KCd2TlSn [P4/nmm] / DFT (r2SCAN) / formation energy from the elements -0.13 eV atom⁻¹
BaMoO3 [C2/c] / r²SCAN+U / transport spin polarization for the optimal current direction 0.0 % / maximal altermagnetic spin-splitting energy 0.00 eV / mean altermagnetic band splitting 0.000 eV / energy of the lowest non-altermagnetic order relative to the lowest altermagnetic order -23.0 meV per magnetic atom
Na8Li3Au5O8 [Pm] / r²SCANh / magnetization M 0.00 μ_B/atom
FeGeP2 [I-42d], transition: Néel / PBE disordered spins, mean field / MFA antiferromagnetic ordering temperature T_N from disordered magnetic moments 1185 K